First-principles data

rutile germanium dioxide, point defect Y_Ge, net spin 1 μB at charge 0 and 0 μB at charge -1 / HISS / ΔQ (0/-1): 3.20 amu^½ Å / largest atom displacement on changing charge state, 0/-1: 0.24 angstrom
cubic diamond (carbon), Vac_C–N_C complex, net spin 1 μB at charge 0 and 2 μB at charge -1 / DD-r2SCAN (remark: may be a broken-symmetry spin state) / ΔQ (0/-1): 0.37 amu^½ Å / largest atom displacement on changing charge state, 0/-1: 0.06 angstrom
wurtzite beryllium oxide, point defect F_O, net spin 0 μB at charge +1 and 1 μB at charge 0 / HISS (remark: one charge is never the lowest (negative U)) / ΔQ (+1/0): 2.74 amu^½ Å / largest atom displacement on changing charge state, +1/0: 0.52 angstrom
ZnTe (zinc telluride), point defect Vac_Te, net spin 0 μB at charge +2 and 1 μB at charge +1 / HSE06 (remark: one charge is never the lowest (negative U)) / ΔQ (+2/+1): 9.20 amu^½ Å / largest atom displacement on changing charge state, +2/+1: 0.98 angstrom
c-boron nitride, point defect Fe_B, net spin 4 μB at charge +1 and 5 μB at charge 0, in a metastable form at charge +1 / HISS (remark: a lower electronic state was found) / ΔQ (+1/0): 0.52 amu^½ Å / largest atom displacement on changing charge state, +1/0: 0.05 angstrom
Ge (germanium), Vac_Ge–Si_Ge complex, net spin 1 μB at charge -1 and 2 μB at charge -2 / HISS (remark: the spin is unsure; the pair isn't bound at some charges) / ΔQ (-1/-2): 4.95 amu^½ Å / largest atom displacement on changing charge state, -1/-2: 0.35 angstrom
sinoite (disilicon dinitride oxide), point defect O_N, net spin 1 μB at charge 0 and 0 μB at charge -1, in a metastable form at charge -1 / r²SCAN (remark: one charge is never the lowest (negative U)) / ΔQ (0/-1): 2.07 amu^½ Å / largest atom displacement on changing charge state, 0/-1: 0.32 angstrom
zinc-blende InP (F-43m), Na on In's site, net spin 0 μB at charge 0 and 1 μB at charge -1 / r²SCAN (remark: the spin is unsure; one charge would lose its carrier to a band) / ΔQ (0/-1): 11.54 amu^½ Å / largest atom displacement on changing charge state, 0/-1: 0.99 angstrom